{"compound": "Sn₆Ge₂Te₃Se₅", "space_group": "I4/mmm", "method": "B3LYP", "remark": "doubtful: it includes the strain energy of another functional's geometry", "energy of mixing from Sn3GeTe4 and Sn3GeSe4 in the P4/mmm structure [meV/atom]": 14.10}
{"compound": "Sn6Ge2TeSe7", "space_group": "I4/mmm", "method": "DFT-LDA", "remark": "doubtful: it includes the strain energy of another functional's geometry", "energy of mixing from Sn3GeTe4 and Sn3GeSe4 in the P4/mmm structure [meV/atom]": -1.433}